Task: estimate the r2SCAN meta-GGA result for GaSi2 in P-1.
Answer: formation energy 0.03 eV/atom

Q: What does r2SCAN+U give for CaFe4V2O12 in R3m, No. 160?
A: The formation energy is -2.12 eV/atom.

Q: What does r2SCAN meta-GGA give for InSi in P-3m1, No. 164?
A: The formation energy is 0.01 eV/atom.

Q: What does r2SCAN meta-GGA give for Sr3LaScN4 in P1, No. 1?
A: The formation energy is -1.17 eV/atom.

Task: estimate the r2SCAN+U result for palladium dioxide (PdO2) in P-3m1, No. 164.
Answer: formation energy -0.53 eV/atom

Q: What does r2SCAN+rVV10 give for AcAgCdSb2 in P3m1, No. 156?
A: The formation energy is -0.64 eV/atom.

Task: estimate the r2SCAN meta-GGA result for BaNi3Se4 in P21/c, No. 14.
Answer: formation energy -0.82 eV/atom

Q: What does r2SCAN meta-GGA give for calciborite (calcium metaborate) in Pccn, No. 56?
A: The formation energy is -2.93 eV/atom.
In the lab, CaB2O4 (orthorhombic) shows a formation enthalpy of -2077 kJ/mol (298 K).

Q: What does r2SCAN+U give for Ni3MoO6 in P-3m1?
A: The formation energy is -1.41 eV/atom.

Task: estimate the DFT (PBEsol) result for NbN in P-62m.
Answer: formation energy -1.32 eV/atom
As measured, NbN (hexagonal) has a formation enthalpy of -56.8 kcal/mol, or -1.23 eV/atom.

Q: What does r2SCAN meta-GGA give for KAgC in C2/m, No. 12 (spin-unpolarized)?
A: The formation energy is 0.33 eV/atom.

Task: estimate the r2SCAN meta-GGA result for Ca3Zn2O5 in Pmn21, No. 31.
Answer: formation energy -2.56 eV/atom

Task: estimate the r2SCAN+rVV10 result for HfNi4As4 in Pm, No. 6.
Answer: formation energy -0.46 eV/atom

Task: estimate the r2SCAN meta-GGA result for ZrNbMoMn3 in P63mc, No. 186.
Answer: formation energy -0.06 eV/atom

Task: estimate the r2SCAN+rVV10 result for Bi2NiS5 in P-1, No. 2.
Answer: formation energy -0.34 eV/atom

Task: estimate the r2SCAN meta-GGA result for RhRu2O6 in C2/m, No. 12.
Answer: formation energy -1.13 eV/atom

Q: What does r2SCAN meta-GGA give for Fe5ZnAl9 in I4, No. 79?
A: The formation energy is -0.19 eV/atom.

Q: What does r2SCAN meta-GGA give for CsGaTe2 in C2/c, No. 15?
A: The formation energy is -0.88 eV/atom.

Task: estimate the r2SCAN meta-GGA result for LiFeAs in P4/nmm.
Answer: formation energy -0.49 eV/atom

Task: estimate the r2SCAN+rVV10 result for FeTiAsSe2 in P21/m, No. 11.
Answer: formation energy -0.77 eV/atom

Q: What does r2SCAN+rVV10 give for indium monoselenide (InSe) in P63/m, No. 176?
A: The formation energy is -0.59 eV/atom.
In the lab, InSe (phase not stated) shows a formation enthalpy of -28.2 kcal/mol, or -0.611 eV/atom (298 K, combustion calorimetry).

Q: What does r2SCAN meta-GGA give for LiMnPo2 in Pnnm?
A: The formation energy is -0.52 eV/atom.

Q: What does r2SCAN+rVV10 give for PdGa2Se4 in C2/m, No. 12?
A: The formation energy is -0.54 eV/atom.

Q: What does r2SCAN meta-GGA give for Sc5Si6 in Cmmm, No. 65?
A: The formation energy is -0.76 eV/atom.